At the DFT (PBE) level, Y3Sc2BN6 (space group P3m1) shows a theoretical minimum direct band gap of 0.982 eV. According to DFT-LDA, AgYSTe (space group #160) has a directional harmonic mean hole mass ⟨1/m$_h$*⟩⁻¹ of 0.231 mₑ.